Simulation summary

compound; theory; Hf-P bond length to the leaving ligand in the reactant [angstrom]; Wiberg-Mayer bond order to the leaving group (total); compliance-based force constant of the bond that breaks [N/m]; QTAIM charge of the leaving ligand in the reactant [e]; ΔE_elec for dissociation into unrelaxed fragments [kJ mol⁻¹]
gas-phase reaction Hf(OMe)4(PH3) → Hf(OMe)4 + PH3; PBE0-D3(BJ); 3.092; 0.20; 10; 0.05; 34